DFT results

FeTaP2Cl2 in P-6m2, hexagonal / PBE+D3(BJ) / net magnetization 0.09 μ_B/atom